Computed values

Compound  Case  Method  Remark  Result
CH2CHCCH(a) → CHCHCCH(a) + H(a) on the Cu(111) facet  -  optB88-vdW//rev-vdW-DF2  the same calculation in rev-vdW-DF2 missed its lab check  forward barrier Ea,fwd, referenced to the adsorbed reactant 1.41 eV; saddle-point energy with respect to the gaseous reactant 0.08 eV
CNH_ad → CN_ad + H_ad on RhSi(011) (MnP-type, Si-terminated, axes b < a < c)  -  optB88-vdW//rev-vdW-DF2  the same calculation in rev-vdW-DF2 missed its lab check  forward barrier Ea,fwd, referenced to the adsorbed reactant 0.91 eV
MoO(CH3)Cl(a) → Mo(CH3)Cl(a) + O(a) on the Mo(110) facet  -  RPBE//rev-vdW-DF2  -  forward barrier Ea,fwd, referenced to the adsorbed reactant 0.08 eV
dissociation of CH3O* into CH3* and O* on N-terminated ε-TaN(10-11)  -  RPBE//rev-vdW-DF2  -  forward barrier Ea,fwd, referenced to the adsorbed reactant 1.20 eV
cyclo[C(CHCH2)CHCHCHCH]* to cyclo[C(CCH2)CHCHCHCH]* + H* over Ru/Si-terminated CsCl-type RuSi(110)  -  r2SCAN+rVV10//rev-vdW-DF2  the same calculation in rev-vdW-DF2 missed its lab check; the barrier may be too low, as DFT didn't follow the whole path  forward barrier Ea,fwd, referenced to the adsorbed reactant 1.33 eV
H2_ads → 2 H_ads on Ir(111) (CO precoverage = 5.8 nm⁻²)  lateral cell area: 1.03 nm²  optB88-vdW//rev-vdW-DF2  the same calculation in rev-vdW-DF2 missed its lab check on clean surfaces' barriers; the saddle is mainly another motion than the bond's breaking  forward barrier Ea,fwd, referenced to the adsorbed reactant 0.16 eV; reverse activation energy relative to the separately adsorbed products 0.82 eV; saddle-point energy with respect to the gaseous reactant 0.05 eV
ring-opening reaction of cyclo[C(CH2CH3)(O)CHCCHCHCH]* to adsorbed CH3CH2C(O)CHCCHCHCH over Ru(0001)  -  optB88-vdW//rev-vdW-DF2  the same calculation in rev-vdW-DF2 missed its lab check  forward barrier Ea,fwd, referenced to the adsorbed reactant 0.96 eV
MoO(OH)Br2* dissociation to MoO2Br2* and H* on the Mo/N termination of β-Mo2N(001)  -  rev-vdW-DF2  this method missed its lab check  forward barrier Ea,fwd, referenced to the adsorbed reactant 0.91 eV
SiCl3I* -> SiCl2I* + Cl* on PtSi(011) with Si termination, in the b < a < c setting  -  rev-vdW-DF2  this method missed its lab check; further bonds break past the saddle  forward barrier Ea,fwd, referenced to the adsorbed reactant 0.38 eV; saddle-point energy with respect to the gaseous reactant -0.10 eV
the reaction Al(CH3)2F* → Al(CH3)2* + F* on Al-terminated γ-TiAl(110)  -  r2SCAN+rVV10//rev-vdW-DF2  the same calculation in rev-vdW-DF2 missed its lab check; the slab's lower magnetic state isn't used; the top lies below the separated reactants or products  forward barrier Ea,fwd, referenced to the adsorbed reactant 0.62 eV; saddle-point energy with respect to the gaseous reactant -1.04 eV
the reaction CH3CH2CH2CH* → CH3CH2CH2C* + H* on Si-terminated C49-TiSi2(021) (axes a < c < b)  -  optB88-vdW//rev-vdW-DF2  the same calculation in rev-vdW-DF2 missed its lab check  forward barrier Ea,fwd, referenced to the adsorbed reactant 0.73 eV
reaction Ni(acac)2* → Ni(CH3C(O)CC(CH3)O)(acac)* + H* on Al/Ni-terminated NiAl(110) precovered with 1.2 acac per nm²  1.64 nm² cell, acac: acetylacetonate  r2SCAN+rVV10//rev-vdW-DF2  the same calculation in rev-vdW-DF2 missed its lab check on clean surfaces' barriers  forward barrier Ea,fwd, referenced to the adsorbed reactant 2.00 eV; TS energy shift, covered minus clean surface, gas-referenced -0.18 eV
conversion of the ring species cyclo[C(CH2CH3)CH2CH2CH2CH2]* to cyclo[C(CH2CH3)CH2CH2CH2CH]* with release of H* onto Ni/Si-terminated NiSi(111)  -  optB88-vdW//rev-vdW-DF2  the same calculation in rev-vdW-DF2 missed its lab check  forward barrier Ea,fwd, referenced to the adsorbed reactant 1.38 eV
RhCl2* → RhCl* + Cl* on Rh(211) precovered with 5.6 CO/nm²  lateral cell area: 1.07 nm²  r2SCAN+rVV10//rev-vdW-DF2  the same calculation in rev-vdW-DF2 missed its lab check on clean surfaces' barriers; the slab's lower magnetic state isn't used  forward barrier Ea,fwd, referenced to the adsorbed reactant 0.35 eV; reverse activation energy relative to the separately adsorbed products 0.39 eV; TS energy shift, covered minus clean surface, gas-referenced 0.77 eV
H atom transfer from adsorbed C2H2 to the Al-terminated θ-CuAl2(001) surface, leaving CHC*  -  optB88-vdW//rev-vdW-DF2  the same calculation in rev-vdW-DF2 missed its lab check  forward barrier Ea,fwd, referenced to the adsorbed reactant 1.54 eV; saddle-point energy with respect to the gaseous reactant -0.70 eV
the reaction CCHCHCHC* → CHCHCHC* + C* on Si-terminated hexagonal MoSi2(10-11)  -  RPBE//rev-vdW-DF2  the saddle has no imaginary mode on a rigid slab; the surface itself rearranges; the barrier may be too low, as DFT didn't follow the whole path  forward barrier Ea,fwd, referenced to the adsorbed reactant 2.10 eV
C2H5(a) → CH3CH(a) + H(a) on the W(110) facet  -  rev-vdW-DF2  this method missed its lab check  forward barrier Ea,fwd, referenced to the adsorbed reactant 0.44 eV
CH2CHCCH* → CHCHCCH* + H* on Co/Si-terminated CoSi2(110)  -  RPBE//rev-vdW-DF2  -  forward barrier Ea,fwd, referenced to the adsorbed reactant 0.73 eV; saddle-point energy with respect to the gaseous reactant -0.99 eV
the reaction cyclo[CH(SiH3)CHCHCHCH]* → cyclo[CH(SiH2)CHCHCHCH]* + H* on Ni-terminated δ-Ni2Si(100) (axes b < a < c)  -  r2SCAN+rVV10//rev-vdW-DF2  the same calculation in rev-vdW-DF2 missed its lab check; it probably has a faster way to split  forward barrier Ea,fwd, referenced to the adsorbed reactant 0.01 eV; saddle-point energy with respect to the gaseous reactant -3.47 eV